## O12Si5Tl4 (No. 15)
DFT-r2SCAN results
high-frequency dielectric constant ε_∞ (r2SCAN): 3.25

## Na4AlHfSi2O8(PO4) (Cc)
PBE0 results
calculated electronic band gap: 6.79 eV

## O5Te2 (No. 4)
DFT-r2SCAN results
mass density: 5.58 g/cm3
decomposition energy ΔE_d (compound minus competing phases): -7 meV per atom
cohesive energy (E_coh): 3.68 eV/atom
observed: density = 5.69 g/cm³

## GaP, start: r²SCAN
G₀W₀@r2SCAN results
minimum direct G0W0 band gap (r2SCAN starting point): 3.12 eV
difference between the direct and fundamental band gaps (G0W0 from r2SCAN): 0.75 eV
observed: smallest direct gap = 2.8 eV (zincblende, Γ15v to Γ1c)

## Gd3O6Y (No. 148)
r2SCAN, with HSE06's ε∞ results
maximum phonon frequency ω_max at Γ (with NAC): 614 cm⁻¹

## (1 1 0)-oriented HfMoNb2 surface (No. 216), slab: large
RPBE results
oxygen adsorption energy calculated with the RPBE functional: -2.245 eV

## Hf3InC2 (P63/mmc)
DFT-r2SCAN results
γ (most stable face and termination): 1.26 J/m^2
work function of the most stable termination of the lowest-energy surface: 4.22 eV

## YHSe (P-6m2)
DFT-r2SCAN results
total magnetic moment per atom: 0.00 μB per atom

## (11-26)-oriented OZr3 surface (No. 167)
r2SCAN+rVV10 results
surface energy σ: 2.24 J/m^2

## Co7CuO48Sr16Te8 (No. 2)
r2SCAN+U results
modulus of rigidity: 48 GPa
elastic modulus: 130 GPa

## Cu9LaLi2 (No. 127)
DFT-r2SCAN results
mass density: 7.11 g/cm3
decomposition energy ΔE_d (compound minus competing phases): -18 meV per atom
cohesive energy (E_coh): 3.62 eV/atom
DOS(E_F): 0.33 per eV per atom

## (2 1 1)-oriented Os17Zr54 surface (No. 71)
DFT-r2SCAN results
workfunction: 3.51 eV